First-principles data

DFT (r2SCAN) predicts that RhLa2Ba (#166) has an atomic volume of 40.5 Å^3/atom.

DFT (r2SCAN) gives Rh2SiSb (#11) an atomic volume of 16.4 Å^3/atom.

DFT (r2SCAN) predicts that Ga2Zn2Au2Y (#166) has an atomic volume of 18.2 Å^3/atom.

DFT (r2SCAN) gives Zr3MnGa3 (C2/m) an atomic volume of 18.6 Å^3/atom.

DFT (r2SCAN) predicts that GaRuY4 (#15) has an atomic volume of 26.5 Å^3/atom.

DFT (r2SCAN) predicts that Nb9W (P21/m) has an atomic volume of 17.8 Å^3/atom.

r2SCAN+rVV10 predicts that Ti2AsSe2 (#166) has an atomic volume of 20.1 Å^3/atom.

DFT (r2SCAN) gives Al3ZnSc3Ge2 (#189) an atomic volume of 17.6 Å^3/atom.